First-principles data

When Cl⁻ formation from gaseous CoCl₃ by electron-induced ion-pair dissociation, leaving CoCl₂⁺ is calculated with r2SCAN-D4//ωB97X-D3(BJ) (remark: not checked against measurements), the thermochemical threshold at 0 K is 8.92 eV. When the gas-phase dissociative ionization e⁻ + Mn(MeCp)(CO)2 → Mn(CO)2 + MeCp⁺ + 2 e⁻ is calculated with r2SCAN-D4//ωB97X-D3(BJ) (remark: not checked against measurements; a ground state's spin is unsure), the thermochemical threshold at 0 K is 11.32 eV. When the gas-phase dissociative ionization e⁻ + VO(OiPr)3 → VO(OiPr)2 + OiPr⁺ (rearranged) + 2 e⁻ is calculated with PBE0-D3(BJ)//ωB97X-D3(BJ) (remark: not checked against measurements), the thermochemical threshold at 0 K is 9.23 eV. When the gas-phase dissociative ionization e⁻ + PH2Ph → PH2 + Ph⁺ + 2 e⁻ is calculated with PBE0-D3(BJ)//ωB97X-D3(BJ) (remark: not checked against measurements), the thermochemical threshold at 0 K is 11.66 eV.